Simulation summary

crystal; space group; case; functional; remark; result
Hf4CoGa; P4/mcc; -; LDA; -; DOS near E_F (about ±0.4 eV) 1.179 states/eV per atom
tetragonal RuGe2; #140; -; PBEsol; -; "DOS near E_F (about ±0.4 eV) 0.533 states/eV per atom; G_VRH 82.04 GPa; Young's modulus (Voigt–Reuss–Hill average) 212.4 GPa; C11 292.5 GPa; C12 113.4 GPa; C13 108.2 GPa"
MnFe4Pt3Ni4; Pmmm; -; PBEsol; -; "DOS near E_F (about ±0.4 eV) 0.949 states/eV per atom; near-E_F spin polarization -29.76 %; G_VRH 97.81 GPa; Young's modulus (Voigt–Reuss–Hill average) 252.9 GPa; largest on-site spin moment 3.135 μB; Poisson's ratio (Hill) 0.293"
NbMoSe4; Pmmn; -; GFN1-xTB (tight binding); -; DOS near E_F (about ±0.4 eV) 0.602 states/eV per atom
Pd9InSn2; P4/mmm; -; PBEsol; -; DOS near E_F (about ±0.4 eV) 0.628 states/eV per atom
orthorhombic Mn2IrO4; #74; Imma site ordering, fraction of unlike pairs = 62%; HSE06; not the ground state; "DOS near E_F (about ±0.4 eV) 0.163 states/eV per atom; near-E_F spin polarization 45.88 %; largest on-site spin moment 4.368 μB"
CdHg3Ge2Si2P8; C2; on the lattice of CdHg3Sn2Si2P8; TM; -; DOS near E_F (about ±0.4 eV) 0.201 states/eV per atom
Au4In3Sn3; P2/c; -; HSE06; -; DOS near E_F (about ±0.4 eV) 0.348 states/eV per atom
monoclinic CaCdMn8As4; #10; -; r2SCAN; doubtful: the cells may be in different spin or electronic states, so their differences needn't come from the stated change; "DOS near E_F (about ±0.4 eV) 0.414 states/eV per atom; near-E_F spin polarization -33.92 %; largest on-site spin moment 4.045 μB"
rhombohedral Sb3AsTe3; #166; -; r²SCAN+rVV10; doubtful; DOS near E_F (about ±0.4 eV) 0.208 states/eV per atom
orthorhombic Sr4Pd8Bi3Sb; #42; (010) plane strained biaxially by +3%; HSE06; -; "DOS near E_F (about ±0.4 eV) 0.303 states/eV per atom; ΔE vs. the undeformed cell 12.87 meV/atom; average in-plane stress (tensile positive) 2.683 GPa"
hexagonal Co12PdRu3; #187; -; TASK; -; "DOS near E_F (about ±0.4 eV) 0.865 states/eV per atom; near-E_F spin polarization -45.09 %; largest on-site spin moment 1.932 μB"
monoclinic Pd8SbP2; #12; (100) plane strained biaxially by +0.75%; BEEF-vdW; -; DOS near E_F (about ±0.4 eV) 0.405 states/eV per atom
orthorhombic Ir6LiAl5; #65; +1% uniaxial strain parallel to [001]; PBEsol; -; "DOS near E_F (about ±0.4 eV) 0.206 states/eV per atom; uniaxial normal stress (compression negative) 3.205 GPa"
orthorhombic SrNiPdGaSi; #28; -; AM05; -; DOS near E_F (about ±0.4 eV) 0.608 states/eV per atom
tetragonal ordered Ta1.5Nb0.5Mo; #139; I4/mmm site ordering, fraction of unlike pairs = 56%; PBEsol; -; "DOS near E_F (about ±0.4 eV) 0.976 states/eV per atom; energy difference ΔE with respect to the P4/mmm ordered configuration 7.910 meV/atom"
trigonal WGeSi2O8; #143; -; LDA; -; DOS near E_F (about ±0.4 eV) 0.459 states/eV per atom
monoclinic Nb3WTe2S2Se4; #6; -; LDA; -; DOS near E_F (about ±0.4 eV) 0.650 states/eV per atom
orthorhombic Mn3NP; #63; spin-paired calculation; OFR2; -; DOS near E_F (about ±0.4 eV) 1.334 states/eV per atom
Mo2CoPtAl8; R3; -4.5% biaxial strain in the (10-10) plane, other dimensions held; vdW-DF-cx; -; DOS near E_F (about ±0.4 eV) 0.350 states/eV per atom
orthorhombic Ag2CuInS4; #40; -; vdW-DF-cx; -; DOS near E_F (about ±0.4 eV) 0.636 states/eV per atom
Sn3Bi2Se6; P-31m; -; PBEsol; -; DOS near E_F (about ±0.4 eV) 0.154 states/eV per atom
orthorhombic Ru6Ga5Sn; #65; -; r2SCAN; -; DOS near E_F (about ±0.4 eV) 0.719 states/eV per atom
monoclinic HfZr2TiTe8; #10; pressure: 4 GPa; rev-vdW-DF2; -; DOS near E_F (about ±0.4 eV) 0.376 states/eV per atom
orthorhombic V2TaNbO8; #35; (110)-layered antiferromagnetic order; PBEsol; -; "DOS near E_F (about ±0.4 eV) 0.556 states/eV per atom; largest on-site spin moment 1.436 μB; ΔE with respect to the FM-initialized state 162.3 meV per V atom"
Ba5Ga5Sn; P-6m2; +3.6% biaxial strain in the (0001) plane, other dimensions held; HSEsol+SOC; -; DOS near E_F (about ±0.4 eV) 0.340 states/eV per atom
rhombohedral BaCrF6; #166; in the ferromagnetic phase; PBEsol; -; "DOS near E_F (about ±0.4 eV) 0.507 states/eV per atom; near-E_F spin polarization 100 %; largest on-site spin moment 1.902 μB"
tetragonal AgSnBi; #129; -; r2SCAN; -; DOS near E_F (about ±0.4 eV) 0.495 states/eV per atom
CoRuAg16; C2/m; -; PBEsol; doubtful; "DOS near E_F (about ±0.4 eV) 0.639 states/eV per atom; near-E_F spin polarization -19.66 %; largest on-site spin moment 1.798 μB"
rhombohedral Ta3WSe8; #166; -; HSE06; -; DOS near E_F (about ±0.4 eV) 0.404 states/eV per atom
orthorhombic NbCu2CoAl2; #51; -1% uniaxial strain parallel to [010]; r2SCAN; -; "DOS near E_F (about ±0.4 eV) 0.532 states/eV per atom; ΔE vs. the undeformed cell 0.433 meV/atom; uniaxial normal stress (compression negative) -1.002 GPa"
Nb7Co6 μ phase; -; +2% strain along [1-100], no Poisson relaxation; r2SCAN; -; "DOS near E_F (about ±0.4 eV) 1.028 states/eV per atom; ΔE vs. the undeformed cell 5.911 meV/atom; uniaxial normal stress (compression negative) 7.201 GPa"